Simulation summary

melt-quenched amorphous Se0.56Ge0.22Sb0.22 / r2SCAN+rVV10 (remark: a learned potential made the glass; this method failed its lab check; its conductivities tend to be low) / Allen-Feldman thermal conductivity at 600 K 0.163 W m⁻¹ K⁻¹
amorphous As29Ag22Ge19Se30 / r2SCAN+rVV10 (remark: a learned potential made the glass; this method failed its lab check; its conductivities tend to be low) / Allen-Feldman thermal conductivity at 100 K 0.186 W m⁻¹ K⁻¹ / Allen-Feldman thermal conductivity at 150 K 0.199 W m⁻¹ K⁻¹ / Allen-Feldman thermal conductivity at 200 K 0.204 W m⁻¹ K⁻¹ / Allen-Feldman thermal conductivity at 250 K 0.207 W m⁻¹ K⁻¹ / Allen-Feldman thermal conductivity at 400 K 0.209 W m⁻¹ K⁻¹ / Allen-Feldman thermal conductivity at 500 K 0.210 W m⁻¹ K⁻¹